Calculated properties

r²SCAN+rVV10 predicts that AlN(0001) (0.75 ML OH and 0.25 ML H2O filling the Al top sites) + 1.0 HF adsorbed per nm² (lateral cell area of 1.00 nm²) (remark: a rebuilt layer, which a real surface needn't reach; the polar slab has an unscreened field; the starting surface has a lower form) has a HOMO level of the slab's upper half relative to vacuum of -7.18 eV and a conduction band edge of the slab's upper half on the absolute (vacuum) scale of -2.34 eV.
HSE06//r²SCAN+rVV10 gives hydroxylated α-Al2O3(1-102), with 4.1 terminal OH and 4.1 bridging OH per nm², after adsorbing 6.6 HCl per nm² (lateral cell area of 1.22 nm²) (remark: a rebuilt layer, which a real surface needn't reach; the starting surface has a lower form) a HOMO level of the slab's upper half relative to vacuum of -8.64 eV and a conduction band edge of the slab's upper half on the absolute (vacuum) scale of -2.09 eV.
r²SCAN+rVV10 gives the initially bare monoclinic WO3 (001) surface at a HCl coverage of 5.5 nm⁻² (lateral cell area of 1.08 nm²) a HOMO level of the slab's upper half relative to vacuum of -7.78 eV and a conduction band edge of the slab's upper half on the absolute (vacuum) scale of -6.12 eV.
r²SCAN+rVV10 predicts that initially bare Si(111), with adatoms and rest atoms (2×2), after adsorbing 10.4 Cl per nm² (1.53 nm² cell) (remark: a rebuilt layer, which a real surface needn't reach; this method missed its lab check on level shifts) has a HOMO level of the slab's upper half relative to vacuum of -6.07 eV and a conduction band edge of the slab's upper half on the absolute (vacuum) scale of -4.88 eV.
r²SCAN+rVV10 predicts that GaN(0001) with three F for every four top Ga atoms, after adsorption of 5.7 HF per nm² (lateral cell area of 1.05 nm²) (remark: a rebuilt layer, which a real surface needn't reach; the polar slab has an unscreened field) has a HOMO level of the slab's upper half relative to vacuum of -7.86 eV and a conduction band edge of the slab's upper half on the absolute (vacuum) scale of -4.35 eV.
HSE06//r²SCAN+rVV10 gives initially bare monoclinic ZrO2(-111), after adsorbing 1.5 HCl per nm² (1.33 nm² cell) a HOMO level of the slab's upper half relative to vacuum of -7.79 eV and a conduction band edge of the slab's upper half on the absolute (vacuum) scale of -2.53 eV.
r²SCAN+rVV10 predicts that initially bare Si0.5Ge0.5(100)-p(2×2) with buckled dimers after adsorption of 6.5 HF per nm² (lateral cell area of 1.23 nm²) (remark: a rebuilt layer, which a real surface needn't reach; one random arrangement of the alloy; this method missed its lab check on level shifts) has a HOMO level of the slab's upper half relative to vacuum of -5.95 eV and a conduction band edge of the slab's upper half on the absolute (vacuum) scale of -4.34 eV.